First-principles data

- clean MgO(100), surface Mg atom (bonded to 5 O; 2.2 Å below the adsorbate-free surface's top heavy atom) beside intact adsorbed SiH2Cl2, adsorption density 0.71 nm⁻²: PBEsol ΔSCF on r2SCAN+rVV10 geometries (remark: its lab check passed, but had no case like this; a bond of the surface opens) ΔBE(Mg 2p3/2) vs. the substrate peak 0.47 eV